[PBEsol] Ba2SrHf3O9 in Amm2, constrained to the Ba2SrTi3O9 lattice (remark: doubtful): hole effective mass m_h* harmonically averaged over directions = 0.565 mₑ
[revPBE] Pb2TiSnO6 in I4mm, biaxially strained by +1.5% in the (001) plane: hole effective mass m_h* harmonically averaged over directions = 0.826 mₑ, strain energy = 3.254 meV per atom, average in-plane normal stress (+ tensile, − compressive) = 2.244 GPa
[PBE] Zn2Cd2SSeTe2 in Pmm2 (remark: doubtful): hole effective mass m_h* harmonically averaged over directions = 0.150 mₑ
[PBEsol] Zr3Si3N8 in R-3m: hole effective mass m_h* harmonically averaged over directions = 0.632 mₑ, G_Hill = 82.84 GPa, modulus of elasticity (Hill average) = 222.0 GPa, stiffness matrix element C11 = 343.7 GPa, stiffness matrix element C12 = 179.0 GPa